Computed values

formula, symmetry, functional, magnetic moment [μB per atom]
Pt3PdBa4, P-3m1, r2SCAN, 0.0